DFT results

ZrTa2C3 (space group C2/c), neutral Ta-on-Zr antisite, 36-atom cell, from the pure elements / r2SCAN / E_f: 0.8 eV
monoclinic F6HPd (space group C2/m), neutral F-site vacancy (2-fold site), 32-atom supercell, referenced to the pure elements / r2SCAN-L (remark: doubtful: it includes the strain energy of another functional's geometry) / E_f: 2.3 eV
monoclinic HfNTi (space group C2/m), neutral Hf self-interstitial, 36-atom supercell, referenced to the pure elements / PBEsol (remark: doubtful: the cell, or its vacuum, may be too small for this result) / E_f: 8.0 eV
GaAl2N2As (space group P3m1), neutral N vacancy (site 1 of 4), 48-atom cell, from the pure elements / r2SCAN / E_f: 2.8 eV